HSE06 gives a pair made of a Sb atom occupying a Sn lattice site and a Zn atom occupying a Sn lattice site (SbSn–ZnSn) in cassiterite (SnO2) (charge 0, spin 1/2, about Cs symmetry, nucleus: Sn with 6 O at 2.06 to 2.08 Å, 4.8 Å from the atom with the most spin, mean of 2 alike) (remark: the isotropic part lacks core polarization) an isotropic ¹¹⁹Sn hyperfine coupling a of 12.2 MHz and an axial ¹¹⁹Sn hyperfine coupling b (A∥ = a + 2b) of -0.79 MHz.
r²SCAN+rVV10 predicts that the reaction Nb-O + HBr → Nb-Br + H-O of one molecule with one Nb-O bond in vitreous Nb2O5 (at one 1.94 Å bond picked as typical, with the attacked Nb bonded to 7 O, and the leaving O to 2 Nb at an angle of 166° to the bond) (remark: barely checked against measurements; a learned potential made the glass; probably about 0.2 eV too low, to judge by coupled cluster on molecules; the search is unsure in glasses with a metal; the attacked bond doesn't fully break) has a transition-state energy (relative to the free gas and the empty glass) of 1.06 eV and an activation barrier (from the molecule's lowest state beside the bond) of 0.18 eV.
r²SCAN-D4//ωB97X-D3(BJ) gives the gas-phase abstraction Cu(dmap)2 + OH → Cu(CH3N(CH2)CH2CH(CH3)O)(dmap) + H2O (dmap: 1-dimethylamino-2-propoxide) (remark: the same calculation in ωB97M-V missed its lab check on activation energies; spin-contaminated) an activation enthalpy at 298 K (from separated reactants, singlet path) of -55.2 kJ/mol.
r²SCAN gives an O atom (bonded to 4 Zn; 2.75 Å from the defect) at an O vacancy (charge +2; the missing O was bonded to 1 Ga and 3 Zn; nearest metals Zn at 1.8 Å, Zn at 2.1 Å, Zn at 2.3 Å, Ga at 2.5 Å and Zn at 3.2 Å) in amorphous Ga-Zn oxide (Ga:Zn = 1:5) (remark: such values missed their lab check; a learned potential made the glass) a quadrupole coupling C_Q of ¹⁷O of 1.71 MHz and a field-gradient asymmetry η of 0.87.
r²SCAN gives a Ga vacancy with added 3 H near the interface of Si3N4 on the polar faces of Al0.25Ga0.75N (3.2 Å into the Al0.25Ga0.75N from interface 1, the metal face, (0001), of Al0.25Ga0.75N against Si3N4) (remark: one site in one model; shallow levels aren't counted) a stable charge across the gap of Al0.25Ga0.75N of 0.00 e.
RPBE//r²SCAN+rVV10 predicts that the reaction GeH4(g) → GeH3* + H* (dissociative adsorption; GeH3 goes to the In rest atom and H to the In adatom) at an adatom and the nearest rest atom (bare In and bare In) on 2×2 In adatom structure of clean InN(0001) (1.30 nm² cell) (remark: r2SCAN+rVV10 missed its lab check on barriers; its electronic state is in doubt; the path was followed in a higher electronic state; the surface has already gained unpaired spins) has an activation barrier (from the adsorbed state) of 0.73 eV and an overall barrier (largest rise from any state to a later one) of 0.82 eV.
HSE06 ΔSCF on r²SCAN geometries gives an In atom (with a share of the trapped electrons; neighbours O at 2.18, 2.21, 2.22 and 2.35 Å; nearest metal Zn at 2.65 Å; 1.7 Å from the defect) at an O vacancy (charge 0; the missing O was bonded to 2 In and 2 Zn; nearest metals In at 1.7 Å, Zn at 2.1 Å, Zn at 2.4 Å, In at 2.6 Å and Zn at 3.2 Å) in amorphous oxide of In and Zn in the atomic ratio 1:2 (remark: not checked against measurements; a learned potential made the glass; it may ionize in a larger cell) a core-level In 3d binding-energy shift (relative to its element's mean in the defect-free film) of -0.36 eV.
r²SCAN on HSE06 geometries gives a pair made of a Ga atom occupying a Zr lattice site and a Ta atom occupying a Zr lattice site (GaZr–TaZr) in monoclinic ZrO2 (charge -1, spin 1/2, about C1 symmetry, nucleus: Zr with 7 O at 2.04 to 2.28 Å, 3.42 Å from the atom with the most spin) (remark: not checked against measurements) a quadrupole coupling eQVzz/h of ⁹¹Zr of -22.0 MHz.
r²SCAN predicts that a Zn atom (neighbours O at 1.87 and 1.98 Å; H at 1.75 Å; nearest metal Zn at 2.47 Å; 1.65 Å from the defect) at an O vacancy holding one H (charge 0; as H on metal; the missing O was bonded to 1 In and 3 Zn; nearest metals Zn at 1.7 Å, Zn at 2.0 Å, Zn at 2.2 Å, In at 2.7 Å and Zn at 3.2 Å) in amorphous oxide of In and Zn in the atomic ratio 1:5 (remark: a learned potential made the glass) has a net s spin on the atom (in its PAW sphere) of 0.027 electrons, a net p spin on the atom (in its PAW sphere) of 0.054 electrons and a net d spin on the atom (in its PAW sphere) of 0.018 electrons.
rev-vdW-DF2 predicts that the reaction Ir(CH2CHCH2)3* → Ir(CH2CHCH2)2(CH2CHCH)* + H* on Ir(111) precovered with 3.1 CH2CHCH2 per nm² (1.61 nm² cell) (remark: this method missed its lab check on clean surfaces' barriers; the barrier may be far too high, as the path may not begin at the reactant's lowest pose; the clean surface was searched harder than the layer; it binds differently on the clean surface) has an energy of the transition state less that on the clean surface, both relative to the gas of 0.78 eV.
DD-PBE0 on HSE06 geometries predicts that S on O's site next to W on Hf's site in monoclinic HfO2 [P21/c] (charge 0, spin 1, on the O site with 3 Hf at a mean 2.08 Å, about C1 symmetry, nucleus: W with 6 O at 2.07 to 2.18 Å and 1 S at 2.28 Å, part of the defect and with the most spin) (remark: transition-metal guests' couplings missed their lab check; much of the isotropic part may be the PAW potential's error; the PAW potential made test molecules' isotropic parts too large; the orbital term is left out, and may be large; the isotropic part lacks core polarization) has an isotropic ¹⁸³W hyperfine coupling a of -180 MHz.
LAK ΔSCF on r²SCAN geometries predicts that a Ga atom (with a share of the trapped electrons; neighbours O at 1.84, 1.97 and 2.02 Å; nearest metal Zn at 2.58 Å; 1.48 Å from the defect) at an O vacancy with one H 2.3 Å away (charge -1; as H on metal; the missing O was bonded to 1 In and 2 Ga; the metals nearest to the vacant site are Ga at 1.5 Å, Zn at 1.6 Å, Zn at 2.3 Å, Ga at 2.5 Å and Ga at 3.0 Å) in amorphous-phase InGaZnO4 (remark: not checked against measurements; a learned potential made the glass; metals trap two of the electrons, and in HSE06 such forms are almost never as stable as charge +1; without the cell's charged background, about 0.2 eV higher per unit of positive charge) has a core-level Ga 2p binding-energy shift (relative to its element's mean in the defect-free film) of -0.53 eV.
r²SCAN gives α-Ga2O3 (R-3c) with Ta on 1.56% of the Ga sites (6.5×10²⁰ cm⁻³) (periodic array of neutral dopants, at the undoped r2SCAN lattice, site symmetry 1, no spin-orbit coupling) (remark: the same calculation in HSE06 missed its lab check; another form is close in energy, and other methods may prefer it) an optical effective mass (undoped host with as many electrons in rigid bands) of 0.374 m_e and a unscreened plasma energy (undoped host with as many electrons in rigid bands) of 1.55 eV.
HISS predicts that a Ni atom occupying a Mg lattice site (NiMg) in MgO (net spin 1 μB at charge +1 and 2 μB at charge 0) (remark: this method missed its lab check) has a transition level above valence band (+1/0) of 1.28 eV and a transition level below conduction band (+1/0) of 6.53 eV.
HSE06 on r²SCAN+rVV10 geometries gives (Mg, Ta)-codoped w-GaN with Mg on 4.17% and Ta on 2.08% of cation sites (stress-free, one quasi-random Ga45Mg2TaN48 cell, lowest unconstrained path found for polarization reversal in 48 formula units) (remark: not checked against measurements) a switching barrier of 104.9 meV per formula unit.
r²SCAN gives Zn on Ni's site in amorphous Ni60Nb40 (mean over sites) (remark: a learned potential made the glass) a Bader charge of Zn of -0.35 e, a Bader volume of Zn of 13.4 Å³, a magnetic moment of Zn of 0 μB and a distance from Zn to its nearest atom of 2.34 Å.
ωB97X-D3(BJ) gives TS(YCl3 + Si2Cl6 → Y(SiCl3)Cl2 + SiCl4, gas-phase silylation) (singlet path) a Si-Cl distance (forming bond) of 2.07 Å and a Si-Cl Mayer bond order (forming bond) of 1.08.
r²SCAN gives an Ir atom inserted into amorphous Nb2O5 (charge +1, mean over cells' lowest sites) (remark: a learned potential made the glass) a Bader charge of Ir of 0.77 e and a net spin moment of 0.0 μB.
HSE06 predicts that Ti substituting for S in free-standing monolayer 2H-WS2 (remark: a charge is only barely stable; such values missed their lab check) has a transition level above valence band (0/-1) of 2.22 eV, a transition level below conduction band (0/-1) of 0.14 eV and a transition level relative to the vacuum level (0/-1) of -3.90 eV.
LDA gives Sc- and H-doped o-Hf0.5Zr0.5O2 (Pca2₁), Sc on 6.25% of cation sites and H on 3.12% of anion sites (stress-free, one quasi-random Hf15Zr15Sc2O62H2 cell, single domain, axis 1 the long one and 3 along the polarization as counted from fluorite) (remark: not checked against measurements) an elastic constant C11 of 406 GPa, an elastic constant C22 of 394 GPa, an elastic constant C33 of 386 GPa, an elastic constant C23 of 135 GPa, an elastic constant C13 of 130 GPa and an elastic constant C12 of 164 GPa.
PBE0-D3(BJ) on r²SCAN+rVV10 geometries gives the reaction Te-O + NH3 → Te-NH2 + H-O of one molecule with one Te-O bond in vitreous TeO2 (at one 2.03 Å bond picked as typical, with the attacked Te bonded to 4 O, and the leaving O to 2 Te at an angle of 123° to the bond) (remark: not checked against measurements; a learned potential made the glass; other bonds change too) an energy of the molecule beside the bond before it reacts (relative to the free gas and the empty glass) of -0.30 eV.
RPBE-D3//r²SCAN+rVV10 predicts that InMe3 adsorbed on a free monolayer of MoSe2 (coverage 0.66 per nm², intact) (remark: not checked against measurements) has an adsorption energy (negative if bound) of -0.63 eV.
HSE06 predicts that In on Hf's site near the interface of amorphous HfO2 on amorphous InGaZnO4 (2.1 Å into the amorphous HfO2 from interface 1, at a site bonded to 7 O) (remark: one site in one model; involves a charge at which the stack's own anions bond to each other; this method missed its lab check) has an effective correlation energy U (charge 0) of -0.67 eV.
HSE06 on r²SCAN geometries predicts that chlorine-doped cubic SrTiO3 (space group Pm-3m), 2.08% O-site substitution, 1.0×10²¹ cm⁻³ (periodic array of neutral dopants, at the undoped r2SCAN lattice, no spin-orbit coupling) (remark: this method missed its lab check; forms that distort the whole host were lower) has an optical effective mass (undoped host with as many electrons in rigid bands) of 0.692 m_e and a unscreened plasma energy (undoped host with as many electrons in rigid bands) of 1.45 eV.
LAK on r²SCAN geometries gives an O atom (bonded to 4 Zn; 3.26 Å from the defect) at an O vacancy holding two H (charge +2; as one H on metal and a hydroxyl; the missing O was bonded to 4 Zn; nearest metals Zn at 1.8 Å, Zn at 2.1 Å, Zn at 2.7 Å, Zn at 2.9 Å and Ga at 3.5 Å) in amorphous phase of In-Ga-Zn-O with 1:3:6 cation stoichiometry (remark: such values missed their lab check; a learned potential made the glass) a quadrupole coupling C_Q of ¹⁷O of 1.66 MHz.
r²SCAN gives the Ni-F pair (Ni on Cu's site and F on Cu's site) in cubic Cu [Fm-3m] (108-site supercell, 2.09 Å apart, on lattice sites 2.53 Å apart, sharing 4 host neighbours) (remark: this method missed its lab check on indium's pairs in Cu and Ag) a binding energy (positive if they attract) of -0.114 eV.
transition-state theory on HSE06-D3(BJ)//r²SCAN+rVV10 gives the etch step (*N)2(*NH)SiCl + HF(g) → (*N)2(*NH)SiF + HCl(g) (HF replacing Cl) on β-phase Si3N4 (0001) surface functionalized with NH2 at 6.0 groups/nm² and NH at 6.0 groups/nm² (1.50 nm² cell) (remark: r2SCAN+rVV10 missed its lab check on barriers) a log10 of the rate constant of crossing the barrier in s⁻¹ (from the adsorbed state, 25 °C) of -17.9, a log10 of the rate constant of crossing the barrier in s⁻¹ (from the adsorbed state, 250 °C) of -4.4 and a log10 of the rate constant of crossing the barrier in s⁻¹ (from the adsorbed state, 600 °C) of 2.8.
r²SCAN on r²SCAN+rVV10 geometries predicts that a surface O atom (bonded to H and Al, and to Si of the adsorbate; donating an H bond to O; level with the adsorbate-free surface's top heavy atom; one of 2 alike) beside intact adsorbed SiCl4 on AlN(10-10) with 1 ML of OH on Al and 1 ML of H on N (1 ML = one per top-layer atom of that element) (coverage 1.08 per nm²) (remark: the surface is metastable, as it has a lower form; at best metastable, as a reacted form is lower) has a Bader charge of O (ground state) of -1.54 e and a Bader charge of O (with the core hole, counting its charge) of -0.95 e.
r²SCAN+rVV10 with HSE06 band edges gives a Ge atom occupying a S lattice site (GeS) in galena (PbS) [Fm-3m] (remark: a further charge may be stable; this method missed its lab check) a highest stable charge of 0.00 e.
r²SCAN molecular dynamics gives the recoil ejection of O from the surface of bare rutile-type TiO2(110) (kick along the outward normal to the O atom, which has 2 O-Ti bonds to the surface and is outermost, 1.15 nm² cell at 0 K) (remark: not checked against measurements) an outward kinetic energy left to the O once it has escaped (estimated after a recoil of 8.89 eV) of 0.19 eV and an outward kinetic energy left to the O once it has escaped (estimated after a recoil of 11.74 eV) of 3.27 eV.
r²SCAN+rVV10 gives a CuInP2S6-type monolayer of CuBiP2S6 in its polar form (the polar form is taken with its dipole pointing up, in an applied vertical field D/ε0, positive upward, atoms held fixed, steps are vacuum above minus below, without the applied field's own drop) (remark: not checked against measurements) an electrostatic potential step at 2 V/nm of 1323.3 mV.
r²SCAN ΔSCF predicts that an In atom (with a share of the trapped electrons; neighbours O at 2.21, 2.21, 2.24 and 2.50 Å; H at 2.03 Å; nearest metal Ga at 2.71 Å; 1.71 Å from the defect) at an O vacancy with one H 2.1 Å away (charge -1; as H on metal; the missing O was bonded to 1 In and 2 Ga; the metals nearest to the vacant site are Ga at 1.4 Å, In at 1.7 Å, Ga at 2.5 Å, Ga at 3.4 Å and Ga at 3.4 Å) in amorphous In-Ga oxide (In:Ga = 1:1) (remark: not checked against measurements; a learned potential made the glass; the structure isn't a minimum in HSE06; metals trap two of the electrons, and in HSE06 such forms are almost never as stable as charge +1; without the cell's charged background, about 0.2 eV higher per unit of positive charge) has a core-level In 3d binding-energy shift (relative to its element's mean in the defect-free film) of -0.32 eV.